First-principles data

substitutional Ru on one Si site 4.6 Å below the Si-terminated NiSi2(111) surface, Ru relaxes off the site
functional: rev-vdW-DF2
height of Ru relative to the top atomic plane of the clean surface: -2.31 Å
Ru displacement from the ideal lattice site: 2.30 Å
distance from the ruthenium atom to its nearest silicon neighbor: 2.42 Å
distance from the ruthenium atom to its nearest nickel neighbor: 2.71 Å
Bader charge on Ru: -0.67 e
maximum host-atom displacement: 0.25 Å